ZnVNb4 (Amm2)
functional: DFT (PBEsol)
density of states within about 0.4 eV of the Fermi level: 1.062 states/eV per atom
shear modulus (Hill average): 48.87 GPa
Young's modulus (Hill average): 134.2 GPa
highest zone-centre vibration of the computed cell: 241.7 cm⁻¹
energy of mixing from V5Zn and Nb5Zn in the Cmmm structure: 26.40 meV/atom
Poisson's ratio (Hill average): 0.373

MgCuCd2Se4 (I-42m)
functional: DFT-LDA
density of states within about 0.4 eV of the Fermi level: 0.586 states/eV per atom

L10 PdMn (P4/mmm), +0.5% biaxial strain in the (001) plane
functional: r2SCAN meta-GGA
density of states within about 0.4 eV of the Fermi level: 0.320 states/eV per atom
highest zone-centre vibration of the computed cell: 211.9 cm⁻¹
largest spin moment on one atom: 4.253 μB
energy relative to the unstrained cell: 0.269 meV/atom
mean in-plane stress, positive in tension: 0.524 GPa
experiment: unstrained PdMn (CuAuI type, P4/mmm): ordered moment 4.4 μB (for Mn, 298 K, neutron diffraction)

ZrReSn2S8 (C2/m)
functional: GAM
density of states within about 0.4 eV of the Fermi level: 0.500 states/eV per atom

ordered SnSb1.5As1.5 (Fmm2)
functional: WC
density of states within about 0.4 eV of the Fermi level: 0.425 states/eV per atom

VTa3Ti2C4 (C2)
functional: DFT (PBEsol)
remark: doubtful: it relaxed to a cell whose proportions differ from the given one's by over 8%
density of states within about 0.4 eV of the Fermi level: 0.459 states/eV per atom
shear modulus (Hill average): 130.0 GPa
Young's modulus (Hill average): 326.6 GPa
highest zone-centre vibration of the computed cell: 763.4 cm⁻¹
energy of mixing from TiTa2C2 and TiV2C2 in the Immm structure: 16.13 meV/atom
Poisson's ratio (Hill average): 0.256

TiHf5S6 (P-62m), +2% biaxial strain in the (0001) plane, other dimensions held
functional: DFT (PBEsol)
density of states within about 0.4 eV of the Fermi level: 0.170 states/eV per atom
energy relative to the unstrained cell: 13.49 meV/atom
mean in-plane stress, positive in tension: 6.366 GPa

Ti3Bi (P63/mmc)
functional: r2SCAN meta-GGA
density of states within about 0.4 eV of the Fermi level: 1.288 states/eV per atom
highest zone-centre vibration of the computed cell: 253.8 cm⁻¹

CoZrSi (P4/nmm)
functional: DFT-LDA
density of states within about 0.4 eV of the Fermi level: 0.749 states/eV per atom

YNi2Si2 (I4/mmm)
functional: DFT (PBEsol)
density of states within about 0.4 eV of the Fermi level: 0.652 states/eV per atom
highest zone-centre vibration of the computed cell: 407.3 cm⁻¹

Sr4PN3 (Cm)
functional: r2SCAN+SOC
density of states within about 0.4 eV of the Fermi level: 0.522 states/eV per atom

AgNiCaSi2 (F222)
functional: HSE06 hybrid DFT
density of states within about 0.4 eV of the Fermi level: 0.382 states/eV per atom

AlPd2Hf (P4/mmm)
functional: LDA (VWN)
density of states within about 0.4 eV of the Fermi level: 0.634 states/eV per atom

Zn6Pt4ScY (Immm)
functional: WC
density of states within about 0.4 eV of the Fermi level: 0.479 states/eV per atom

Bi6Sn4AuAg (P1)
functional: r2SCAN meta-GGA
density of states within about 0.4 eV of the Fermi level: 0.206 states/eV per atom
highest zone-centre vibration of the computed cell: 152.0 cm⁻¹
energy of mixing from AgSn2Bi3 and AuSn2Bi3 in the Cc structure: 0.111 meV/atom

Ga2SbBi (I-42d)
functional: DFT (PBEsol)
density of states within about 0.4 eV of the Fermi level: 0.073 states/eV per atom

Ta4Hf4Se3S (I4mm)
functional: r2SCAN meta-GGA
density of states within about 0.4 eV of the Fermi level: 0.484 states/eV per atom

Cu2V (Cmcm), on the lattice of VAu2
functional: DFT (PBEsol)
density of states within about 0.4 eV of the Fermi level: 0.991 states/eV per atom
highest zone-centre vibration of the computed cell: 159.4 cm⁻¹
largest spin moment on one atom: 2.170 μB

AgC2SeSO6F6 (P1)
functional: DFT-LDA
density of states within about 0.4 eV of the Fermi level: 0.153 states/eV per atom

TaSrO2 (C2/m)
functional: PBEsol+U
density of states within about 0.4 eV of the Fermi level: 0.492 states/eV per atom

TaPtSi (Pnma)
functional: LAK
density of states within about 0.4 eV of the Fermi level: 0.471 states/eV per atom

RuZn2Pd (Cmmm)
functional: optPBE-vdW
density of states within about 0.4 eV of the Fermi level: 0.862 states/eV per atom

Cu3SrBa2O6 (C2/m), +2.4% biaxial strain in the (100) plane, other dimensions held
functional: HSE06 hybrid DFT
density of states within about 0.4 eV of the Fermi level: 0.155 states/eV per atom
energy relative to the unstrained cell: 13.85 meV/atom
mean in-plane stress, positive in tension: 6.020 GPa

ordered V2Te0.25Se0.75 (I4mm)
functional: HSEsol
density of states within about 0.4 eV of the Fermi level: 0.577 states/eV per atom